First-principles data

RbCrSnO4 (space group No. 6) by r²SCAN+U → electron occupation of the 5p subshell per tin atom 0.9, occupied Sn 5p band centre relative to the VBM -4.24 eV, electron occupation of the 2p subshell per oxygen atom 5.1, occupied O 2p band centre relative to the VBM -2.75 eV
CuAlTeO6 (space group No. 102) by DFT-r2SCAN → elastic constant C11 286 GPa, elastic constant C12 176 GPa, elastic constant C13 130 GPa, elastic constant C33 464 GPa, elastic constant C44 131 GPa, elastic constant C66 198 GPa